Computed values

DFT-r2SCAN predicts that a small electron polaron in ordered AgGa0.5Al0.5S2 (I-4) (remark: no self-trapped carrier was found) has a self-trapping energy of 0.00 eV. DFT-r2SCAN predicts that a self-trapped electron in HfTiO4 (P-1) has a self-trapping energy of 0.62 eV, a level position below the CBM of 1.42 eV, a lattice distortion energy of 0.80 eV and a barrier height for site-to-site hopping of 0.17 eV. DFT-r2SCAN predicts that hole self-trapping in lanthanum fluoroselenide (LaSeF) (P6_3/mmc) (remark: no self-trapped carrier was found) has a self-trapping energy of 0.00 eV. DFT-r2SCAN predicts that hole self-trapping in chalcopyrite BeGeP2 (remark: no self-trapped carrier was found) has a self-trapping energy of 0.00 eV.